Simulation summary

Formula & Space group & Case & Functional & Remark & E$_{vac}$ − E$_{CBM}$ [eV] \\
\hline
BaVRuO$_{6}$ (11-20) & P312, No. 149 & 5.1-Å-thick slab & DFT-PBEsol & not the ground state & 4.85 \\
MgCdHg$_{2}$Te$_{4}$ (11-20) & R3m, No. 160 & 4.6-Å-thick slab & hybrid DFT (HSE06) & - & 3.28 \\
Ti$_{2}$RuNiSb$_{2}$ (110) & I-42d, No. 122 & 10.6-Å-thick slab & DFT (r2SCAN) & - & 4.07 \\
YScCSe (11-20) & P6$_{3}$mc, No. 186 & 3.6-Å-thick slab & DFT-PBEsol & - & 2.46 \\
Y2S2Se & Immm & (010) surface, 10.7 Å film & DFT (r2SCAN) & - & 3.58 \\
indium sulfide & - & 2D sheet & DFT-PBEsol & - & 4.88 \\
Sb$_{2}$Te$_{5}$ & C2/m, No. 12 & 2D sheet, layer count 3 & HISS+SOC & - & 4.43 \\
Cd3HgO4 & Pmn21 & (010) surface, 12.7 Å film & DFT (r2SCAN) & - & 5.63 \\
GaN & - & (110) film, about 8 Å thick, with Sc for the outermost Ga & hybrid DFT (HSE06) & - & 1.90 \\
HfSnS$_{4}$ & C2/c, No. 15 & 2D sheet, 1 monolayer & rVV10 & - & 5.87 \\
PbSnSSe & Pm, No. 6 & 2D sheet, 1 monolayer & hybrid DFT (HSE06) & doubtful & 3.92 \\
RbNa$_{5}$As$_{2}$ (010) & Immm, No. 71 & 13.4-Å-thick slab & DFT (r2SCAN) & - & 2.21 \\
KAuCdS$_{2}$ (010) & P2/c, No. 13 & 21.4-Å-thick slab & vdW-DF-C09 & - & 2.84 \\
LaVO4 & I41/a & (001) surface, 5.9 Å film & DFT-PBEsol & - & 3.53 \\
Cd3Zn2Te5 & Cm & (010) surface, 4.5 Å film & r²SCAN+rVV10 & - & 3.15 \\
KAs$_{2}$ (110) & C2/m, No. 12 & 13.7-Å-thick slab & DFT (LDA) & - & 3.47 \\
bismuth selenobromide & P3m1, No. 156 & 2D sheet, layer count 4 & HLE17 & doubtful & 5.52 \\
K$_{2}$TlVSe$_{4}$ (001) & I-42m, No. 121 & 15.3-Å-thick slab & hybrid DFT (HSE06) & - & 3.97 \\
MgH2OCl2 & Pnma & (100) surface, 4.4 Å film & TASK & - & 0.50 \\
KLiCrO$_{4}$ (100) & I-4, No. 82 & 11.0-Å-thick slab & hybrid DFT (HSE06) & - & 2.44 \\
barium zirconate (11-20) & R-3c, No. 167 & 8.9-Å-thick slab & DFT (r2SCAN) & - & 2.03 \\
(100)-oriented monoclinic TlAsSe3 surface & No. 4 & 14.3 Å thick & HISS & - & 3.59 \\
CsNiBr3 & P63/mmc & (11-20) surface, 14.8 Å film & DFT-PBEsol & - & 4.66 \\
CsNaHgTe2 & I-4m2 & (100) surface, 11.9 Å film & SCAN & - & 3.63 \\
CaLaCuTe$_{3}$ (110) & P2$_{1}$/m, No. 11 & 7.7-Å-thick slab & TASK & - & 2.32 \\
HgP2 & P43212 & (001) surface, 19.6 Å film & DFT (r2SCAN) & - & 3.43 \\
AlVO4 & Cmcm & (110) surface, 4.5 Å film & DFT (r2SCAN) & - & 6.30 \\
RhSbS$_{3}$ & - & 2D sheet & DFT (r2SCAN) & - & 4.77 \\
Na$_{2}$ZnPH (100) & P2$_{1}$/m, No. 11 & 17.9-Å-thick slab & DFT-PBEsol & - & 1.09 \\
YAgS$_{2}$ & - & film, in (001) orientation,, slab thickness of about 12 Å, indexed in the ordered cell, S atoms nearest the surface replaced with Se & HISS & - & 3.40 \\
Hg$_{3}$Zn$_{2}$Te$_{5}$ (100) & Imm2, No. 44 & 4.5-Å-thick slab & DFT (r2SCAN) & - & 3.47 \\
WMo$_{2}$Se$_{3}$Te$_{3}$ & Cm, No. 8 & 2D sheet, layer count 2 & r²SCAN+D3(BJ) & doubtful & 3.65 \\